| Formula | System | Theory | Remark | Si 2p3/2 XPS peak position on a binding-energy scale zeroed at the adsorbate-free surface's vacuum level and calibrated with one measured line [eV] | ΔBE(Si 2p3/2) vs. the substrate peak [eV] | Initial-state component of the Si 2p3/2 binding energy shift with respect to the substrate line [eV] | Final-state contribution to the Si 2p3/2 core-level shift relative to the substrate peak [eV] |
|---|---|---|---|---|---|---|---|
| (2×1)-reconstructed Si(100) surface with each dimer atom capped by one Cl | surface Si atom (bonded to Cl and Si, and to 2 F of the adsorbate; level with the adsorbate-free surface's top heavy atom) beside reacted NF3 (split into N (on Si) and 3 × F (on Si)), coverage 0.85 per nm² | r²SCAN ΔSCF on r²SCAN+rVV10 geometries | other products may be lower | 108.19 | 3.26 | 1.71 | 1.55 |